Simulation summary

crystal; symmetry; functional; energy of mixing from BaS and SrS in the P63/mmc structure [meV/atom]
Ba7SrS8; P-6m2; HSE06; 7.019